r2SCAN+rVV10 predicts that a film of cubic GeTe(100) on cubic GaAs(100), fit 2 has an interfacial work of separation of 0.989 J/m^2, a smallest cross-interface atomic separation of 2.45 Å and a dipole potential step across the interface of -0.514 eV.
r2SCAN+rVV10 gives Cc Cu2SiSe3(010) on R-3m RbDyO2(10-14) an interfacial work of separation of 0.887 J/m^2, a smallest cross-interface atomic separation of 1.62 Å and a dipole potential step across the interface of 2.62 eV.